Simulation summary

compound & case & theory & nearest-neighbor distance from the molecule's Cl to surface Ru [angstrom] & nearest-neighbor distance from the molecule's Mo to surface Ru [angstrom] & z(Mo, precursor) − z(top heavy atom, undisturbed layer) [angstrom] & Bader charge of the adsorbate [e] \\
\hline
clean Ru(0001) & MoCl5 adsorbed on a full inhibitor layer of trimethoxy(propyl)silane (bound by Si(nPr)(OMe)3 → SiC6H15O3* + ½ H2; 1.9 per nm²), less one molecule per cell,, 1.57 nm² cell & r2SCAN+rVV10 & 2.40 & 2.48 & -3.1 & -1.36 \\